DFT results

| Compound | Symmetry | Method | Calculated band gap [eV] | measured |
|---|---|---|---|---|
| MnRbAs | P4/nmm | r²SCAN+rVV10 | 1.22 | - |
| RuNiKO4 | P-1 | PBE+U | 0.71 | - |
| ScPb2CsO6 | P-31m | HSE06 | 2.89 | - |
| Be7C2N2 | Fd-3m | r2SCAN | 1.86 | - |
| tetragonal potassium azide | - | r2SCAN | 4.67 | - |
| chalcopyrite copper gallium sulfide | - | an optimally tuned hybrid with spin-orbit coupling | 2.40 | band gap = 2.4 eV (chalcopyrite, 300 K) |
| CIPS (CuInP2S6) | P31c | HSE06 | 2.48 | - |
| NaK20Cs6F27 | Fm-3m | HSE06 | 7.58 | - |